First-principles data

Compound	System	Method	Remark	Lower limit of log10 of the uptake rate on Ru(0001) over that on SiOCH (150 °C)	Upper limit of log10 of the uptake rate on Ru(0001) over that on SiOCH (150 °C)
pristine Ru(0001) against a methylated amorphous SiO2 model of SiOCH bearing 2.8 Si-CH3 and 1.4 OH groups per nm²	initial uptake of bis(acetylacetonato)dicarbonylruthenium with no inhibitor, precursor at 10 Pa	transition-state theory on r2SCAN+rVV10 (no better than guessing on published processes)	this method missed its lab check on sticking probabilities; first steps on ideal surfaces, not a film's selectivity; one patch of a glass that a learned potential made; the limits are for a further step that takes 1 s or no time; the slab may have a lower form; this approach missed its lab check on selectivity; uptake on Ru(0001) may be too high	10.5	12.1